DFT results

compound & symmetry & functional & calculated smallest valence-to-conduction band gap at the same k-point [eV] \\
\hline
Cs2TeN2 & R-3m & DD-r²SCANH & 2.939 \\